First-principles data

LuNbO3 in Ima2, gap: HSE06, wavelength: 589, thickness: 500
functional: r²SCAN with spin-orbit coupling, by independent particles and with the shift to HSE06's gap, at long wavelengths
static refractive index (independent-particle approximation with spin-orbit coupling): 2.59
long-wavelength birefringence in the independent-particle approximation with spin-orbit coupling: 0.669